First-principles data

Compound; System; Functional; Remark; d_min(Ru–X), X = any neighbouring atom [Å]
an extra Ru atom in amorphous WO3; charge +4, mean over cells' lowest sites; r2SCAN; "this method missed its lab check; a learned potential made the glass"; 1.78